| Crystal | Space group | System | Functional | Calculated minimum direct band gap [eV] |
|---|---|---|---|---|
| trigonal SrCd₂Sb₂ | No. 164 | at the lattice parameters of SrCd₂As₂ | DFT (PBEsol) | 0.593 |
| tetragonal HgI | No. 139 | - | DD-RSH-CAM | 2.830 |
| Cs2InBiBr6 | Fm-3m | -2% biaxial strain in the (001) plane | B3LYP | 1.473 |
| C8H18N2Te4 | C2/m | at 2 GPa | DD-RSH-CAM | 1.357 |